Computed values

Calculations on an Al substitutional on Ge in SrGeTeO6 in No. 149 with r²SCAN with HSE06 band edges (remark: further charges may be stable) yield a (−1/0) CTL above the VBM of 1.90 eV and a (−1/0) CTL below the CBM of 3.23 eV. Calculations on Al on Be's site in Cu2BeSnSe4 in I-4 with r²SCAN with HSE06 band edges yield a (0/+1) CTL above the VBM of 1.19 eV and a (0/+1) CTL below the CBM of 0.01 eV. Calculations on a C substitutional on O in palladium nitrate in No. 14 (atomic position 4e: 0.33, 0.19, 0.96) with r²SCAN+rVV10 with HSE06 band edges yield a (0/+1) CTL above the VBM of 0.86 eV, a (0/+1) CTL below the CBM of 2.68 eV, a (−1/0) CTL above the VBM of 2.14 eV and a (−1/0) CTL below the CBM of 1.40 eV. With HSE06, we obtain for a vacancy–O defect pair (V(Si)–O(i)) in β-silicon nitride (remark: v_Si–O_i(-4) may not be converged; the host may rearrange around v_Si–O_i(-5); v_Si–O_i(-5) may not be converged; v_Si–O_i can rearrange into a lower defect) a (−5/−4) CTL above the VBM of 4.12 eV and a (−5/−4) CTL below the CBM of 1.66 eV.